ordered CdTe₀.₅S₀.₅ (I-42d); r2SCAN and r2SCAN+rVV10 (remark: signs depend on the cell's orientation); lattice-mediated part of the Pockels coefficient r41: 0.97 pm/V; lattice-mediated part of the Pockels coefficient r63: 0.87 pm/V
Zn₃GaB₆PO₁₂ (R3m); r2SCAN (remark: signs depend on the cell's orientation); lattice-mediated part of the Pockels coefficient r33: 1.04 pm/V; lattice-mediated part of the Pockels coefficient r22: 0.63 pm/V; lattice-mediated part of the Pockels coefficient r51: -0.30 pm/V; lattice-mediated part of the Pockels coefficient r13: -0.23 pm/V
LaMg2VN4 (Pmn21); r2SCAN (remark: signs depend on the cell's orientation); lattice-mediated part of the Pockels coefficient r33: 3.39 pm/V; lattice-mediated part of the Pockels coefficient r51: -0.65 pm/V; lattice-mediated part of the Pockels coefficient r13: 0.02 pm/V; lattice-mediated part of the Pockels coefficient r42: -0.18 pm/V; lattice-mediated part of the Pockels coefficient r23: -0.04 pm/V
RbBi(SCN)₄ (P2₁2₁2); r2SCAN (remark: signs depend on the cell's orientation); lattice-mediated part of the Pockels coefficient r63: -7.10 pm/V; lattice-mediated part of the Pockels coefficient r52: -6.19 pm/V; lattice-mediated part of the Pockels coefficient r41: -2.17 pm/V
La₂ZnTi₂O₈ (P-4m2); r2SCAN (remark: signs depend on the cell's orientation); lattice-mediated part of the Pockels coefficient r13: -0.87 pm/V; lattice-mediated part of the Pockels coefficient r51: -0.04 pm/V
yttrium pyrogermanate (Y₂Ge₂O₇) (P4₃2₁2); r2SCAN (remark: signs depend on the cell's orientation); lattice-mediated part of the Pockels coefficient r41: -0.03 pm/V
β-sodium aluminate; r2SCAN (remark: signs depend on the cell's orientation); lattice-mediated part of the Pockels coefficient r33: 1.01 pm/V; lattice-mediated part of the Pockels coefficient r23: -0.75 pm/V; lattice-mediated part of the Pockels coefficient r51: -0.49 pm/V; lattice-mediated part of the Pockels coefficient r42: -0.49 pm/V; lattice-mediated part of the Pockels coefficient r13: -0.46 pm/V
CdIn4P4Se (R3m); r2SCAN and r2SCAN+rVV10 (remark: signs depend on the cell's orientation); lattice-mediated part of the Pockels coefficient r33: 0.85 pm/V; lattice-mediated part of the Pockels coefficient r22: -0.58 pm/V; lattice-mediated part of the Pockels coefficient r51: -0.28 pm/V; lattice-mediated part of the Pockels coefficient r13: -0.34 pm/V
RbPbIO₆ (P6₃22); r2SCAN (remark: signs depend on the cell's orientation); lattice-mediated part of the Pockels coefficient r41: 0.74 pm/V
KBiP2Se6 (P21); r2SCAN and r2SCAN+rVV10 (remark: signs depend on the cell's orientation); lattice-mediated part of the Pockels coefficient r22: -23.1 pm/V; lattice-mediated part of the Pockels coefficient r12: -7.57 pm/V; lattice-mediated part of the Pockels coefficient r61: -6.72 pm/V; lattice-mediated part of the Pockels coefficient r52: 6.00 pm/V; lattice-mediated part of the Pockels coefficient r41: 2.09 pm/V; lattice-mediated part of the Pockels coefficient r43: 0.21 pm/V
POF (P2₁); r2SCAN and r2SCAN+rVV10 (remark: signs depend on the cell's orientation); lattice-mediated part of the Pockels coefficient r32: -3.37 pm/V; lattice-mediated part of the Pockels coefficient r43: -2.22 pm/V; lattice-mediated part of the Pockels coefficient r22: -3.08 pm/V; lattice-mediated part of the Pockels coefficient r52: 1.60 pm/V; lattice-mediated part of the Pockels coefficient r63: 0.99 pm/V; lattice-mediated part of the Pockels coefficient r41: 0.77 pm/V
AgBS2 (P21); r2SCAN (remark: signs depend on the cell's orientation); lattice-mediated part of the Pockels coefficient r43: -0.96 pm/V; lattice-mediated part of the Pockels coefficient r32: -1.40 pm/V; lattice-mediated part of the Pockels coefficient r22: 0.37 pm/V; lattice-mediated part of the Pockels coefficient r12: 2.45 pm/V; lattice-mediated part of the Pockels coefficient r63: 1.52 pm/V; lattice-mediated part of the Pockels coefficient r61: 1.70 pm/V
SnSb₂Se₅ (P1); r2SCAN and r2SCAN+rVV10 (remark: signs depend on the cell's orientation); lattice-mediated part of the Pockels coefficient r23: 6.15 pm/V; lattice-mediated part of the Pockels coefficient r33: 5.82 pm/V; lattice-mediated part of the Pockels coefficient r42: 3.64 pm/V; lattice-mediated part of the Pockels coefficient r11: -1.42 pm/V; lattice-mediated part of the Pockels coefficient r21: 2.57 pm/V; lattice-mediated part of the Pockels coefficient r43: 0.74 pm/V
Ga2Se2S (Cc); r2SCAN (remark: signs depend on the cell's orientation); lattice-mediated part of the Pockels coefficient r33: 1.09 pm/V; lattice-mediated part of the Pockels coefficient r13: -1.59 pm/V; lattice-mediated part of the Pockels coefficient r51: -0.41 pm/V; lattice-mediated part of the Pockels coefficient r42: -0.66 pm/V; lattice-mediated part of the Pockels coefficient r11: 0.89 pm/V; lattice-mediated part of the Pockels coefficient r53: 0.16 pm/V
half-Heusler TiPtSn (F-43m); r2SCAN (remark: signs depend on the cell's orientation); lattice-mediated part of the Pockels coefficient r41: -0.80 pm/V
BeCdGe2As4 (I-4); r2SCAN (remark: signs depend on the cell's orientation); lattice-mediated part of the Pockels coefficient r41: -0.73 pm/V; lattice-mediated part of the Pockels coefficient r63: -0.96 pm/V; lattice-mediated part of the Pockels coefficient r51: 0.00 pm/V; lattice-mediated part of the Pockels coefficient r13: -0.07 pm/V